Sc$_2$InAlN$_4$ (space group P3m1), at 8 GPa; r²SCAN; lowest Γ-point phonon frequency excluding acoustic modes (imaginary reported as negative): 135.0 cm^-1; isotropic average of the lattice thermal conductivity tensor at 300 K: 23.15 W m⁻¹ K⁻¹; 300 K lattice thermal conductivity (LTC) transverse to the c axis: 20.49 W m⁻¹ K⁻¹; lattice thermal conductivity κ$_L$ along c at 300 K: 28.48 W m⁻¹ K⁻¹; isotopically pure lattice thermal conductivity κ$_{pure}$ at 300 K, averaged over x, y and z: 23.18 W m⁻¹ K⁻¹
MgIr$_2$Ga (space group P4/mmm), +1.5% biaxial strain in the (100) plane; DFT-LDA; density of states within about 0.2 eV of the Fermi energy: 0.305 states/eV per atom; mean Fermi velocity ⟨v$_F$⟩: 8.038 10⁵ m/s; E(ε) − E(0): 7.704 meV atom⁻¹; average in-plane stress (σ$_{xx}$ + σ$_{yy}$)/2 (tensile > 0): 5.769 GPa